Calculated properties

Q: What does ωB97M-V/SMD//B3LYP-D4 with no outer waters give for [CeF₄(OH)(H₂O)₂]- (solvent: water) (singlet complex with a pentagonal-bipyramidal structure)?
A: The min. Ce-F Wiberg bond order (WBO) is 0.74, the maximum Ce–F bond order (Wiberg) is 0.81, the Wiberg index for the cerium–hydroxide bond is 0.99, the WBI_min(Ce–OH2) is 0.26 and the highest WBI among the Ce–H2O bonds is 0.27.